amorphous ternary oxide containing gallium and zinc in a mole ratio of 5 to 1, Ga atom (bonded to 4 O; 3.01 Å from the defect) at interstitial H (charge -1; as a hydroxyl; nearest metals Ga at 2.4 Å, Ga at 2.5 Å, Ga at 2.9 Å, Ga at 3.0 Å and Ga at 3.2 Å)
functional: DFT-r2SCAN
remark: not checked against measurements; a learned potential made the glass; metals trap two of the electrons; includes a lasting rearrangement of the glass; without the cell's charged background, about 0.2 eV higher per unit of positive charge; with the core hole its sign may differ
initial-state gallium 1s core-electron binding energy minus its mean value in the film without defects: -0.04 eV
change in the atom's initial-state Ga 1s binding energy on introducing the defect: -0.10 eV

CH3CNCH/CoSi2(110) with mixed Co/Si termination
functional: rev-vdW-DF2
remark: this method missed its lab check
ΔE_f (vs. CH4(g), NH3(g), H2(g)): 3.21 eV